Calculated properties

- wurtzite zinc oxide (space group P63mc, #186), Si dopant on an O site (SiO): DFT-HSE06 (remark: further charges may be stable) ε(+4/+2) − Ev 1.69 eV, Ec − ε(+4/+2) 0.84 eV, ε(+2/+1) − Ev 2.40 eV, Ec − ε(+2/+1) 0.13 eV, Ec − ε(+1/0) 0.03 eV
- antimonselite (antimony selenide), Br dopant on a Se site (BrSe), crystallographic site 4c, frac. coords. [0.21, 0.25, 0.31]: DFT-HSE06 ε(+1/-1) − Ev 1.25 eV, Ec − ε(+1/-1) 0.20 eV